Formula; Space group; System; Method; Remark; Result
Sc3In2GaN6; P3m1; [1-100], [0001] shear strain component = +1.12%; DFT-PBEsol; without LO-TO splitting; highest zone-center phonon 663 cm-1
MgCdSe2; R3m; -; SOGGA; -; formation energy -0.8 eV/atom
ordered Cd0.5Hg0.5Se0.5Te0.5; R3m; +3% biaxial strain parallel to (0001); DFT (r2SCAN); -; "energy relative to the unstrained cell 13.43 meV/atom; mean in-plane stress, positive in tension 2.155 GPa"
InAl5AsSb5; P3m1; +3% biaxial strain parallel to (11-20); hybrid DFT (HSE06); -; "lattice constant a 4.438 Å; lattice constant c 21.95 Å; density 4.240 g/cm³; mean distance to the nearest neighbour 2.658 Å; shortest distance from As to its first shell of neighbours 2.506 Å; longest distance from As to its first shell of neighbours 2.721 Å"
BaGaAlS4; P4/nbm; -; PET-OMat-S (machine-learned potential); -; volume 27 Å³/atom
Na2ScGaS4; I-4; -; DFT (LDA); -; static dielectric constant 8
SrCaNI; P-3m1; -; r2SCAN+SOC; -; calculated band gap 2.4 eV
RbCrF6; R-3; -2.4% biaxial strain parallel to (0001); DFT-PBEsol; -; calculated band gap 0.0 eV